DFT results

HSE06-D3(BJ)//r²SCAN+rVV10 predicts that the reaction Hf(tfac)4* → Hf vacancy + Hf(tfac)4(g) (tfac = trifluoroacetylacetonate) at a top Hf atom (originally bonded to 4 O and 3 Cl) on chlorinated monoclinic HfO2(-111), with 9.2 Cl per nm² (1.31 nm² cell) (remark: not checked against measurements; crowded by its periodic images; includes the strain of a crowded layer; may include a rearrangement of the surface) has a desorption energy (E_des) of the etch product of 1.75 eV. RPBE//r²SCAN+rVV10 gives the reaction ZrBr3* + F* → Zr vacancy + ZrFBr3(g) at a top Zr atom (originally bonded to 6 F; already out on the surface, 6.4 Å from its lattice site) on fluorinated monoclinic ZrO2(-111), with 18.0 F per nm² (in a rebuilt form of the surface, 1.33 nm² cell) (remark: not checked against measurements; the surface has many rebuilt forms, and lower ones may exist; the surface is metastable, as it has a lower form) a desorption energy (E_des) of the etch product of 0.84 eV. rev-vdW-DF2//r²SCAN+rVV10 gives the reaction Al(HCOO)3* → Al vacancy + Al(HCOO)3(g) at a top Al atom (originally bonded to 6 F) on α-AlF₃(011̄2), six-coordinated site (1.92 nm² slab cell) (remark: not checked against measurements; a state may be metastable) a desorption energy (E_des) of the etch product of 5.61 eV. rev-vdW-DF2//r²SCAN+rVV10 predicts that the reaction Zr(acnac)2* + 2 F* → ZrF2(acnac)2(g) (acnac = 4-iminopent-2-en-2-olate) at the added Zr atom (originally bonded to 6 F) on β-ZrF₄(100) with one additional formula unit of ZrF₄ (1.54 nm² slab cell) (remark: not checked against measurements) has a desorption energy (E_des) of the etch product of 2.59 eV. r²SCAN+rVV10 predicts that the reaction Ga(NH3)2* + 3 F* → Ga vacancy + GaF3(NH3)2(g) at a top Ga atom (originally bonded to 5 F) on amorphous GaF3 (1.39 nm² cell) (remark: not checked against measurements; one site of one small amorphous model) has a desorption energy (E_des) of the etch product of 3.96 eV. r²SCAN+rVV10 predicts that the reaction Zr(NMe2)2* + 2 F* → Zr vacancy + ZrF2(NMe2)2(g) at a top Zr atom (originally bonded to 6 F) on β-ZrF4(-111) (1.80 nm² cell) (remark: not checked against measurements; a state may be metastable) has a desorption energy (E_des) of the etch product of 3.00 eV.